Calculated properties

a-InGaO (In:Ga = 3:1), In atom (neighbours O at 2.06, 2.13, 2.14 and 2.32 Å; H at 1.95 Å; nearest metal In at 3.33 Å; 1.95 Å from the defect) at interstitial H (charge -1; as H on metal; nearest metals In at 2.0 Å, In at 2.1 Å, In at 2.1 Å, In at 2.4 Å and In at 4.0 Å) / r2SCAN ΔSCF (remark: not checked against measurements; a learned potential made the glass; usually not the lowest form at this charge; without the cell's charged background, about 0.2 eV higher per unit of positive charge) / ΔEB(In 3d) with respect to the pristine-film In average 0.18 eV
the reaction SiCl3I* → SiCl2I* + Cl* on Sc/Si-terminated ScSi(010) (axes c < a < b) / harmonic transition-state theory on RPBE//rev-vdW-DF2 (remark: it probably has a faster way to split; only an estimate, as no saddle converged; a reactant or product has no intact minimum) / common logarithm of the rate constant of the back reaction in s⁻¹ per site, at 300 °C and unit coverages -17.4
diffusion of the pair of substitutional Si and a vacancy on Ta sites along the (11-21) twin boundary in WC-type TaN / r²SCAN (remark: not checked against measurements) / activation energy for migration along [1-100] 3.06 eV / activation energy for migration along [11-2-6] 3.06 eV
aqueous reaction of water with the SiO2 model cluster SiF3-OSiH3 that breaks the Si–O bond, extra explicit H2O: 4, medium: pure water, path: associative, not the lowest found / PBE0-D3(BJ)/SMD//B3LYP-D4 (remark: this method missed its lab check) / effective activation Gibbs energy at 25 °C (maximum rise above the lowest preceding minimum, reactants included) 35.6 kJ mol⁻¹
CH3CH(CH3)NCHCH/Ni2Al3(10-11) (Al-terminated) / rev-vdW-DF2 (remark: this method missed its lab check) / formation energy referenced to gas-phase CH4, NH3 and H2 2.74 eV
monoclinic hafnium oxide (No. 14), pair made of a Sn atom occupying a Hf lattice site and a Sr atom occupying a Hf lattice site (Sn_Hf–Sr_Hf), charge -2, atom: O with 1 Sn at 1.95 Å, 1 Hf at 2.03 Å and 1 Sr at 2.30 Å, 2.0 Å from the defect / PBEsol ΔSCF on r2SCAN geometries (remark: such values missed their lab check) / ΔEB(O 1s) relative to the same site in the perfect lattice -0.82 eV / O 1s BE shift referenced to the mean over O sites in the pristine host -1.05 eV
the transition state of the gas-phase protolysis SiCl(CH3)3 + PH3 → CH3Si(CH3)2PH2 + HCl, singlet path, step 1 of 2 / ωB97X-D3(BJ) / magnitude of ν_imag 148 cm⁻¹ / bond length d_Cl–P of the additional bond between the two reacting species 2.81 Å / MBO(Cl–P) for the additional bond between reactants 1 and 2 0.15 / net Hirshfeld charge on the first reactant moiety -0.23 e
acetylacetone (enol) adsorbed on bare tetragonal SrTiO3(001), TiO2-ended, intact molecule, surface coverage 0.83 nm^-2 / r2SCAN+rVV10 (remark: the real surface's reconstruction is left out; at best metastable, as a reacted form is lower in r2SCAN+rVV10) / electronic adsorption energy ΔE_ads, exothermic negative -1.56 eV
amorphous mixed oxide of indium, gallium and zinc in the atomic proportions 10:1:1, In atom (neighbours O at 2.12, 2.17, 2.18, 2.21 and 2.39 Å; H at 1.82 Å; nearest metal Ga at 3.15 Å; 1.82 Å from the defect) at an O vacancy with one H 2.6 Å away (charge -1; as H on metal; the missing O was bonded to 3 In; the metals nearest to the vacant site are In at 1.9 Å, In at 2.2 Å, In at 2.3 Å, In at 2.9 Å and Zn at 3.2 Å) / HSE06 ΔSCF on r2SCAN geometries (remark: not checked against measurements; a learned potential made the glass; it may ionize in a larger cell; metals trap two of the electrons, and in HSE06 such forms are almost never as stable as charge +1; without the cell's charged background, about 0.2 eV higher per unit of positive charge) / ΔEB(In 3d) with respect to the pristine-film In average -0.39 eV
4H-SiC (P63mc), Li on C's site, 4H polytype, quasi-cubic (k) C site, charge +1, Li relaxed off the site, like an interstitial beside a vacancy / HSE (remark: from a small supercell, whose images affect the defect strongly) / d(Li–Si) for the 7th closest Si atom among the neighbours of Li and of its initial site 3.51 Å / stretching constant k(Li–Si) for the 7th nearest Si among atoms neighboring Li or its starting site 0.1 eV/Å²
hydroxylated beta-Ga2O3 (010) surface with 5.8 terminal and 5.8 bridging OH groups per square nanometre, reaction O-GaCl2* + H2O → O-GaCl(OH)* + HCl (co-reactant's ligand exchange; following O-H* + GaCl3 → O-GaCl2* + HCl; the grafted Ga is bonded to one O and two OH of the surface), lateral cell area of 1.37 nm² / rev-vdW-DF2//r2SCAN+rVV10 (remark: r2SCAN+rVV10 missed its lab check on barriers; the barrier may be largely the molecule's release from another site; the saddle may be that of another motion) / forward reaction barrier from the adsorbed state 1.13 eV / transition state energy with respect to the isolated reactants 0.38 eV / activation energy of the reverse reaction starting from the adsorbed products 0.56 eV
2×1-reconstructed Ge(100) with OH and H sharing each dimer and no alternation of the OH side along the row, reaction O-H* + SiH(NMe2)3 → O-SiH(NMe2)2* + HNMe2 (first ligand exchange), lateral cell area of 1.28 nm² / ωB97M-V//r2SCAN+rVV10 (remark: not checked against measurements) / energy of adsorption before reaction, with negative values for bound states -0.84 eV / overall reaction energy, from separated reactants to separated products -0.97 eV / energy of reaction from isolated reactants to isolated products, at the best site identified -1.22 eV / reaction energy excluding product desorption (separated reactants to adsorbed products) -1.23 eV / desorption energy of the gaseous product 0.25 eV